r2SCAN+rVV10 run on amorphous Sb₀.₂₂S₀.₇₈ (remark: a learned potential made the glass) finished: dens. = 3.18 g cm⁻³
r²SCAN run on amorphous Co₀.₈₁P₀.₁₉ (remark: a learned potential made the glass) finished: mass density ρ_m = 8.163 g cm⁻³, per-atom formation energy = -0.084 eV per atom
a learned potential run on amorphous Si₀.₅₅Y₀.₃₈Al₀.₀₇O₁.₇₇₅ finished: ρ_mass = 3.469 g cm⁻³, atomic number density ρ_0 = 72.906 atoms/nm³, mean coordination of the cations = 5.006
r2SCAN+rVV10 run on amorphous Ge25Se50Te25 (remark: a learned potential made the glass) finished: dens. = 4.62 g cm⁻³